Mo(NH)I2* rearrangement to Mo(HI)NI* over Mo/N-terminated β-Mo2N(001)
functional: harmonic transition-state theory on optB88-vdW//rev-vdW-DF2
remark: the same calculation in rev-vdW-DF2 missed its lab check on barriers; the program warned about an electronic state; only an estimate, as no saddle converged; a reactant or product has no intact minimum
log10 of the forward rate constant in s⁻¹ at 200 °C: -12.1
log10 of the forward rate constant in s⁻¹ at 300 °C: -7.6
log10 of the forward rate constant in s⁻¹ at 400 °C: -4.5

the reaction Al(C2H5)2(acac)* → Al(C2H5)2* + acac* on Al-terminated θ-CuAl2(001), acac: acetylacetonate
functional: harmonic transition-state theory on RPBE//rev-vdW-DF2
remark: the surface itself rearranges; DFT didn't follow the whole path
log10 of the forward rate constant in s⁻¹ at 200 °C: 3.5
log10 of the forward rate constant in s⁻¹ at 300 °C: 5.2
log10 of the forward rate constant in s⁻¹ at 400 °C: 6.5
log10 of the reverse rate coefficient in s⁻¹ per surface site at 300 °C, for unit coverages of the reacting species: 8.3
log10 of the probability of reaction per surface impingement from the gas at 300 °C: -13.7

elementary step cyclo[C(C(CH2)2)CH(O)CHC(CH)CHCH]* -> cyclo[C(C(CH2)2)CH(O)CHC(C)CHCH]* + H* on the Ru(0001) surface
functional: harmonic transition-state theory on r2SCAN+rVV10//rev-vdW-DF2
remark: the same calculation in rev-vdW-DF2 missed its lab check on barriers
log10 of the forward rate constant in s⁻¹ at 200 °C: 10.6
log10 of the forward rate constant in s⁻¹ at 300 °C: 11.0
log10 of the forward rate constant in s⁻¹ at 400 °C: 11.4
log10 of the reverse rate coefficient in s⁻¹ per surface site at 300 °C, for unit coverages of the reacting species: 7.7

splitting of SiIOCH3* into CH3O* and SiI* on the TaSi2(10-12) surface with silicon as the outermost layer
functional: harmonic transition-state theory on rev-vdW-DF2
remark: this method missed its lab check on barriers; a pose with a barely broken bond is lower
log10 of the forward rate constant in s⁻¹ at 200 °C: 12.6
log10 of the forward rate constant in s⁻¹ at 300 °C: 12.6
log10 of the forward rate constant in s⁻¹ at 400 °C: 12.7

the reaction Mo(CO)6* + O* → Mo(CO)5* + CO2* on Mo(321)
functional: harmonic transition-state theory on optB88-vdW//rev-vdW-DF2
remark: the same calculation in rev-vdW-DF2 missed its lab check on barriers; a lower path, on which other bonds change too, may exist
log10(k_f/s⁻¹) at 200 °C, per site at unit coverages: -10.9
log10(k_f/s⁻¹) at 300 °C, per site at unit coverages: -6.8
log10(k_f/s⁻¹) at 400 °C, per site at unit coverages: -3.9
log10 of the reverse rate coefficient in s⁻¹ per surface site at 300 °C, for unit coverages of the reacting species: -4.3

reaction hfac* + O* → CF3C(O)CC(CF3)O* + OH* on Ir(211), hfac: hexafluoroacetylacetonate
functional: harmonic transition-state theory on RPBE//rev-vdW-DF2
remark: a much lower path may exist
log10(k_f/s⁻¹) at 200 °C, per site at unit coverages: -4.2
log10(k_f/s⁻¹) at 300 °C, per site at unit coverages: -1.1
log10(k_f/s⁻¹) at 400 °C, per site at unit coverages: 1.0
log10 of the reverse rate coefficient in s⁻¹ per surface site at 300 °C, for unit coverages of the reacting species: -2.2

the reaction SiH2OC(CH3)(CHC(CH3)(O))* → acac* + SiH2* on Co/Si-terminated CoSi(100), acac: acetylacetonate
functional: harmonic transition-state theory on optB88-vdW//rev-vdW-DF2
remark: the same calculation in rev-vdW-DF2 missed its lab check on barriers; further bonds break past the saddle
log10 of the forward rate constant in s⁻¹ at 200 °C: 0.9
log10 of the forward rate constant in s⁻¹ at 300 °C: 3.1
log10 of the forward rate constant in s⁻¹ at 400 °C: 4.6
log10 of the reverse rate coefficient in s⁻¹ per surface site at 300 °C, for unit coverages of the reacting species: 7.3

reaction Ta((CH3)3CN)(N(CH3)2)2* → Ta(N(CH3)2)2* + (CH3)3CN* on Al-terminated Al3Ta(110)
functional: harmonic transition-state theory on r2SCAN+rVV10//rev-vdW-DF2
remark: the same calculation in rev-vdW-DF2 missed its lab check on barriers; the saddle has no imaginary mode on a rigid slab
log10 of the forward rate constant in s⁻¹ at 200 °C: -2.6
log10 of the forward rate constant in s⁻¹ at 300 °C: 0.0
log10 of the forward rate constant in s⁻¹ at 400 °C: 1.8
log10 of the reverse rate coefficient in s⁻¹ per surface site at 300 °C, for unit coverages of the reacting species: 3.0

dissociation step *Al(CH2CHCH2)(C2H5)2 → *Al(C2H5)2 + *CH2CHCH2 on the (110) facet of IrAl terminated by both Al and Ir
functional: harmonic transition-state theory on rev-vdW-DF2
remark: this method missed its lab check on barriers
log10 of the forward rate constant in s⁻¹ at 200 °C: 9.1
log10 of the forward rate constant in s⁻¹ at 300 °C: 9.8
log10 of the forward rate constant in s⁻¹ at 400 °C: 10.3
log10 of the reverse rate coefficient in s⁻¹ per surface site at 300 °C, for unit coverages of the reacting species: 5.2
log10 of the probability of reaction per surface impingement from the gas at 300 °C: 0.0

reaction MoO2Cl2* + SiI3* → MoO2Cl* + SiClI3* on the Si-terminated Mo3Si(110) surface
functional: harmonic transition-state theory on r2SCAN+rVV10//rev-vdW-DF2
remark: the same calculation in rev-vdW-DF2 missed its lab check on barriers; close to its periodic image, so may depend on the cell's size; further bonds break past the saddle
log10(k_f/s⁻¹) at 200 °C, per site at unit coverages: 3.4
log10(k_f/s⁻¹) at 300 °C, per site at unit coverages: 5.0
log10(k_f/s⁻¹) at 400 °C, per site at unit coverages: 6.2
log10 of the reverse rate coefficient in s⁻¹ per surface site at 300 °C, for unit coverages of the reacting species: 5.0

reaction Co(Me-amd)2* + H* → Co(Me-amd)* + HMe-amd* on Si-terminated CoSi2(111), HMe-amd: N,N'-dimethylacetamidine, Me-amd: N,N'-dimethylacetamidinate
functional: harmonic transition-state theory on rev-vdW-DF2
remark: this method missed its lab check on barriers
log10(k_f/s⁻¹) at 200 °C, per site at unit coverages: 5.5
log10(k_f/s⁻¹) at 300 °C, per site at unit coverages: 6.8
log10(k_f/s⁻¹) at 400 °C, per site at unit coverages: 7.8
log10 of the reverse rate coefficient in s⁻¹ per surface site at 300 °C, for unit coverages of the reacting species: 0.6

reaction Rh(cod)(Cp)* → Rh(cod)* + (Cp)* on Rh(111) precovered with 10.2 H per nm², 1.57 nm² cell, cod: 1,5-cyclooctadiene
functional: harmonic transition-state theory on rev-vdW-DF2
remark: this method missed its lab check on clean surfaces' barriers; the saddle is mainly another motion than the bond's breaking; may be too fast, as any rise to the separated fragments isn't counted
log10 of the forward rate constant in s⁻¹ at 200 °C: 5.0
log10 of the forward rate constant in s⁻¹ at 300 °C: 6.4
log10 of the forward rate constant in s⁻¹ at 400 °C: 7.3